Computed values

Crystal & Case & Theory & Remark & Result \\
\hline
W(110) (clean surface) & reaction C4H9* + H2 → C4H10 + H* at a full inhibitor layer of butanethiol (bound by BuSH → C4H9* + S* + ½ H2; 2.7 per nm²), 1.48 nm² cell & r²SCAN+rVV10 & - & H–C separation at the saddle point for the bond that forms 1.48 angstrom; H-H separation in the transition state, bond broken in the reaction 2.38 angstrom; smallest of the 4 scissile carbon–tungsten bond distances at the transition state 2.42 angstrom; longest carbon–tungsten distance in the transition state among the 4 such bonds broken in the reaction 3.68 angstrom; lower bound on the imaginary frequency along the reaction coordinate at the transition state 1093 cm-1; ZPE correction to the transition-state energy, relative to the separated reactants 0.11 eV \\
H-terminated Si(100)-(2×1), one H per surface dimer atom & reaction Si-H* + butanal → Si-(butanal·H)*, 1.18 nm² cell & r²SCAN+rVV10 & - & H–C separation at the saddle point for the bond that forms 1.39 angstrom; O–Si separation at the saddle point for the bond that forms 2.17 angstrom; d$_{TS}$(Si–H) of the bond cleaved in the reaction 1.63 angstrom; lower bound on the imaginary frequency along the reaction coordinate at the transition state 465 cm-1; ZPE correction to the transition-state energy, relative to the separated reactants 0.03 eV \\
Ge(100)-(2×1), with one OH and one H on each dimer, and every OH on the same side of the row & reaction O-H* + GaMe3 → O-GaMe2* + CH4 (first ligand exchange), 1.28 nm² cell & r²SCAN+rVV10 & - & R(H-C) in the transition-state geometry, new bond 1.45 angstrom; R(Ga-O) in the transition-state geometry, new bond 2.04 angstrom; d(O–H) at the TS (bond cleaved) 1.20 angstrom; d(Ga–C) at the TS (bond cleaved) 2.18 angstrom; lower-bound estimate of the transition structure's imaginary frequency 1216 cm-1 \\
(0001)-oriented Ru surface carrying 25% of a monolayer of O in hcp hollows with 2×2 ordering & reaction RuCp2 → C10H9Ru* + H* (dissociative adsorption), 1.01 nm² cell & r²SCAN+rVV10 & - & d(H–C) at the TS (bond cleaved) 1.65 angstrom; lower-bound estimate of the transition structure's imaginary frequency 788 cm-1 \\
α-cristobalite SiO2(101) with 4.9 single silanols per nm² & reaction O-H* + AlMe2Cl → O-AlMeCl* + CH4 (first ligand exchange), 1.63 nm² cell & r²SCAN+rVV10 & - & R(H-C) in the transition-state geometry, new bond 1.53 angstrom; R(Al-O) in the transition-state geometry, new bond 1.84 angstrom; d(O–H) at the TS (bond cleaved) 1.16 angstrom; d(Al–C) at the TS (bond cleaved) 2.07 angstrom; lower-bound estimate of the transition structure's imaginary frequency 1071 cm-1 \\
β-Si3N4(0001) with 6.0 OH and 6.0 NH per nm² & reaction O-H* + Hf(MeCp)2Me2 → O-Hf(MeCp)Me2* + MeCpH (Hf(MeCp)2Me2 = dimethylbis(methylcyclopentadienyl)hafnium), 1.50 nm² cell & r²SCAN+rVV10 & the slab has a lower form & H–C separation at the saddle point for the bond that forms 1.13 angstrom; Hf–O separation at the saddle point for the bond that forms 2.71 angstrom; d$_{TS}$(O–H) of the bond cleaved in the reaction 1.77 angstrom; lower bound on the imaginary frequency along the reaction coordinate at the transition state 54 cm-1 \\
amorphous TiO$_{2}$ film surface with an areal OH density of 4.1/nm² & reaction O-H* + hexyne → O-(hexyne·H)* (hexyne = 3-hexyne), 1.46 nm² cell & r²SCAN+rVV10 & one patch of a glass that a learned potential made; the saddle may be that of another motion & H–C separation at the saddle point for the bond that forms 1.13 angstrom; C–O separation at the saddle point for the bond that forms 2.45 angstrom; d$_{TS}$(O–H) of the bond cleaved in the reaction 1.69 angstrom; lower bound on the imaginary frequency along the reaction coordinate at the transition state 78 cm-1; ZPE correction to the transition-state energy, relative to the separated reactants -0.02 eV \\
TiN(111), with a full layer of NH in the places of the next N & reaction N-H* + InMe3 → N-InMe2* + CH4 (first ligand exchange), 0.93 nm² cell & r²SCAN+rVV10 & - & R(H-C) in the transition-state geometry, new bond 1.51 angstrom; R(In-N) in the transition-state geometry, new bond 2.43 angstrom; d(N–H) at the TS (bond cleaved) 1.25 angstrom; d(In–C) at the TS (bond cleaved) 2.49 angstrom; lower-bound estimate of the transition structure's imaginary frequency 1223 cm-1 \\
amorphous Ta$_{2}$O$_{5}$ film surface with an areal OH density of 4.7/nm² & reaction O-H* + Hf(MeCp)2Me2 → O-Hf(MeCp)2Me* + CH4 (Hf(MeCp)2Me2 = dimethylbis(methylcyclopentadienyl)hafnium), 1.27 nm² cell & r²SCAN+rVV10 & one patch of a glass that a learned potential made; the saddle covers only part of the step; the slab has a lower form & H–C separation at the saddle point for the bond that forms 1.45 angstrom; Hf–O separation at the saddle point for the bond that forms 3.47 angstrom; d$_{TS}$(O–H) of the bond cleaved in the reaction 1.18 angstrom; d$_{TS}$(Hf–C) of the bond cleaved in the reaction 2.35 angstrom; lower bound on the imaginary frequency along the reaction coordinate at the transition state 860 cm-1; ZPE correction to the transition-state energy, relative to the separated reactants -0.04 eV \\
hydroxylated α-Al2O3(0001), with 15.3 bridging OH per nm² & reaction O-H* + GaMe3 → O-GaMe2* + CH4 (first ligand exchange), 1.37 nm² cell & r²SCAN+rVV10 & - & R(H-C) in the transition-state geometry, new bond 1.41 angstrom; R(Ga-O) in the transition-state geometry, new bond 1.87 angstrom; d(O–H) at the TS (bond cleaved) 1.20 angstrom; d(Ga–C) at the TS (bond cleaved) 2.23 angstrom; lower-bound estimate of the transition structure's imaginary frequency 882 cm-1 \\
hydroxylated monoclinic HfO2(001), with 7.6 bridging OH per nm² & reaction O-H* + AlMe2(OiPr) → O-AlMe(OiPr)* + CH4 (first ligand exchange), 1.06 nm² cell & r²SCAN+rVV10 & - & saddle-point distance R(H···C) of the bond formed in the reaction 1.26 angstrom; saddle-point distance R(Al···O) of the bond formed in the reaction 1.76 angstrom; TS bond length of the scissile O-H bond 1.40 angstrom; TS bond length of the scissile Al-C bond 2.17 angstrom; lower bound on the imaginary barrier frequency ω‡ 614 cm-1 \\
Si$_{0.5}$Ge$_{0.5}$(100)-(2×1) slab whose dimer atoms each carry one H & reaction Si-H* + AlMe3 → Si-AlMe2* + CH4 (ligand exchange on a hydrogen-ended surface), 1.22 nm² cell & r²SCAN+rVV10 & one random arrangement of the alloy & R(H-C) in the transition-state geometry, new bond 1.54 angstrom; R(Al-Si) in the transition-state geometry, new bond 2.66 angstrom; d(Si–H) at the TS (bond cleaved) 1.86 angstrom; d(Al–C) at the TS (bond cleaved) 2.12 angstrom; lower-bound estimate of the transition structure's imaginary frequency 1110 cm-1 \\